Simulation summary

| compound | symmetry | case | theory | chroma C* | share of sunlight that a flat surface absorbs [%] | transmittance of daylight through a film 10 nm thick [%] | width of the hyperbolic range of photon energy [eV] | contrast of the reflectance between polarisations at 633 nm [points] |
|---|---|---|---|---|---|---|---|---|
| orthorhombic In6Ba | Cmmm | wavelength: 633, thickness: 10 | PBEsol | 3 | 24 | 19 | 0.00 | 5 |